Calculated properties

Task: estimate the PBEsol result for Hg₃Cd₂Se₅ (space group R3m).
Answer: volume 28.6 Å³/atom

Q: What does PET-OMat-S (machine-learned potential) give for kesterite copper zinc germanium sulfide (space group I4̄)?
A: The volume is 19.0 Å³/atom.